{"compound": "WZn2O4", "space_group": "C2/c", "method": "DFT-r2SCAN", "a-axis length [Å]": 7.925, "unit-cell parameter b [Å]": 10.90, "lattice constant c [Å]": 4.787, "density [g/cm³]": 6.721, "average nearest-neighbor distance [Å]": 1.872, "conventional-cell β [°]": 115.2}
{"compound": "Co2Nb", "space_group": "Fd-3m", "system": "Sc-for-Nb substitution (ScNb), 1 out of 8", "method": "DFT-PBEsol", "a-axis length [Å]": 6.659, "average of the 16 shortest interatomic distances from the doping site [Å]": 2.816, "relative change in volume per atom [%]": 0.587}
{"compound": "MoWSe2Te2", "space_group": "P3m1", "system": "I-for-Te substitution (ITe) (site 2 of 4), 1 out of 12", "method": "r²SCAN+D3(BJ)", "a-axis length [Å]": 3.412, "lattice constant c [Å]": 27.22, "average of the 3 shortest interatomic distances from the doping site [Å]": 2.762, "relative change in volume per atom [%]": -0.001}
{"compound": "TaCaN2", "space_group": "R-3m", "method": "DFT-r2SCAN", "a-axis length [Å]": 3.163, "lattice constant c [Å]": 16.64, "density [g/cm³]": 8.605, "average nearest-neighbor distance [Å]": 2.236, "closest atom–atom distance [Å]": 2.174}
{"compound": "CdZn6O7", "space_group": "C2", "system": "N substituting for O (site 1 of 4), 7.14% N", "method": "DFT-HSE06", "a-axis length [Å]": 10.38, "unit-cell parameter b [Å]": 4.621, "lattice constant c [Å]": 7.373, "average of the 4 shortest interatomic distances from the doping site [Å]": 2.052, "relative change in volume per atom [%]": 0.311}
{"compound": "CuTi4InSe8", "space_group": "I-4m2", "method": "DFT-r2SCAN", "a-axis length [Å]": 7.601, "lattice constant c [Å]": 10.75}
{"compound": "Ga3InP2Sb2", "space_group": "C2", "system": "Sn-for-In substitution (SnIn), 1 out of 4", "method": "DFT-r2SCAN", "a-axis length [Å]": 13.03, "unit-cell parameter b [Å]": 5.925, "lattice constant c [Å]": 5.944, "average of the 4 shortest interatomic distances from the doping site [Å]": 2.719, "relative change in volume per atom [%]": 0.971}
{"compound": "Cu2GaAl3", "space_group": "P-4m2", "method": "DFT-r2SCAN", "a-axis length [Å]": 4.055, "lattice constant c [Å]": 5.714}
{"compound": "SrCrNiP2", "space_group": "I-4m2", "system": "Co substituting for Cr, 1 in 5", "method": "DFT-r2SCAN", "a-axis length [Å]": 3.783, "lattice constant c [Å]": 11.95, "average of the 4 shortest interatomic distances from the doping site [Å]": 2.249, "relative change in volume per atom [%]": -0.729}
{"compound": "ZrCaTeO6", "space_group": "P312", "system": "N-for-O substitution (NO), 1 out of 18", "method": "DFT-HSE06", "a-axis length [Å]": 5.382, "lattice constant c [Å]": 4.985, "average of the 2 shortest interatomic distances from the doping site [Å]": 2.117, "relative change in volume per atom [%]": 0.777}
{"compound": "Co6Ir", "space_group": "P-6m2", "system": "Mn-for-Ir substitution (MnIr), 25% Mn-doped", "method": "DFT-PBEsol", "remark": "doubtful", "a-axis length [Å]": 2.522, "lattice constant c [Å]": 27.82, "average of the 12 shortest interatomic distances from the doping site [Å]": 2.458, "relative change in volume per atom [%]": -1.809}
{"compound": "FeSrO6I", "space_group": "P312", "method": "DFT-HSE06", "remark": "not the ground state; doubtful: two programs disagree under PBEsol", "a-axis length [Å]": 5.192, "lattice constant c [Å]": 5.361}
{"compound": "Ti2NbVSi4", "space_group": "Pmmm", "system": "Pb substituting for Ti (next to 4 Nb and 8 Si), 12.5% Pb", "method": "DFT-r2SCAN", "a-axis length [Å]": 3.537, "unit-cell parameter b [Å]": 4.506, "lattice constant c [Å]": 7.471, "average of the 12 shortest interatomic distances from the doping site [Å]": 2.962, "relative change in volume per atom [%]": 3.509}
{"compound": "ordered In0.75Ga0.25S", "space_group": "P2/m", "system": "As-for-S substitution (AsS) (site 1 of 4), 1 out of 16", "method": "DFT-r2SCAN", "a-axis length [Å]": 4.637, "unit-cell parameter b [Å]": 3.907, "lattice constant c [Å]": 20.95, "average of the 3 shortest interatomic distances from the doping site [Å]": 2.655, "relative change in volume per atom [%]": -1.342}
{"compound": "Ni6HfGe4", "space_group": "P-6m2", "method": "DFT-r2SCAN", "a-axis length [Å]": 6.747, "lattice constant c [Å]": 3.616}
{"compound": "Ga8RuZr2", "space_group": "P4/mmm", "system": "Sn-for-Ga substitution (SnGa) (site 2 of 3), 1 out of 32", "method": "DFT-r2SCAN", "a-axis length [Å]": 4.180, "lattice constant c [Å]": 10.80, "average of the 12 shortest interatomic distances from the doping site [Å]": 3.000, "relative change in volume per atom [%]": 1.192}